- ordered Zr$_{0.75}$Hf$_{0.25}$Al$_{2}$ (P3m1): PBEsol cell volume per atom 17.2 Å3/atom
- Pb$_{2}$HgSnS$_{4}$ (Pmm2): PBEsol cell volume per atom 23.8 Å3/atom
- W$_{5}$Ag (Cmmm): BEEF-vdW cell volume per atom 16.5 Å3/atom
- CuGa$_{3}$Sb$_{2}$Se$_{2}$ (P-4m2): vdW-DF3-opt1 cell volume per atom 25.2 Å3/atom
- Sc2PbTiO6 (R3), +3.6% biaxial strain in the (0001) plane: PBEsol cell volume per atom 12.8 Å3/atom
- SrPt3Ga2 (P6/mmm): MS1 cell volume per atom 18.1 Å3/atom
- ZrTaAu (P4/nmm): EAM (force field) (remark: doubtful: it relaxed to a cell whose proportions differ from the given one's by over 8%) cell volume per atom 19.9 Å3/atom
- HfGe (Cmcm): vdW-DF-cx cell volume per atom 18.1 Å3/atom